First-principles data

Cs2AgAs (Cmcm), +3% biaxial strain in the (001) plane / r²SCAN / largest Ag–ligand distance in the first coordination shell 2.550 Å / strain perpendicular to the (001) plane -2.577 %
AgAuS (silver gold sulfide) (P21/m), -2% equibiaxial strain in (100) / r²SCAN+D3(BJ) / largest Ag–ligand distance in the first coordination shell 2.505 Å / strain perpendicular to the (100) plane 2.860 %
ε-Ag3Sn, +1% equibiaxial strain in (001) / r²SCAN / largest Ag–ligand distance in the first coordination shell 3.042 Å / strain perpendicular to the (001) plane -1.146 %
intermetallic AgCu2AuSn2 (I4mm), +3.6% shear deformation between [110] and [001] / r²SCAN (remark: doubtful: two programs disagree under PBEsol) / largest Ag–ligand distance in the first coordination shell 3.316 Å
intermetallic Nb6Cu3Ag (Amm2), -0.75% equibiaxial strain in (010) / r²SCAN / largest Ag–ligand distance in the first coordination shell 3.314 Å / strain perpendicular to the (010) plane 0.629 %
intermetallic PdPt5Ag2 (Immm), -0.8% uniaxial strain parallel to [001] / r²SCAN / largest Ag–ligand distance in the first coordination shell 2.813 Å / average Poisson strain 0.305 %
intermetallic Pd5Ag3 (Cmmm), -0.8% uniaxial strain parallel to [010] / r²SCAN / largest Ag–ligand distance in the first coordination shell 2.841 Å / average Poisson strain 0.338 %
intermetallic Au3Ag2 (C2/m), pressure: 2 GPa / r²SCAN / largest Ag–ligand distance in the first coordination shell 2.908 Å / volume change -1.451 %
Ag2HgBr2I2 (P1), -0.75% equibiaxial strain in (010) / r²SCAN / largest Ag–ligand distance in the first coordination shell 2.833 Å / strain perpendicular to the (010) plane 1.089 %
K2Ag2ThS4 (potassium silver thorium sulfide) (C2/m), -1.6% uniaxial strain parallel to [100] / HSE / largest Ag–ligand distance in the first coordination shell 2.899 Å / average Poisson strain 0.354 %
AgGeSeS2 (C2/m), +1.5% equibiaxial strain in (001) / r²SCAN+D3(BJ) / largest Ag–ligand distance in the first coordination shell 2.595 Å / strain perpendicular to the (001) plane -1.644 %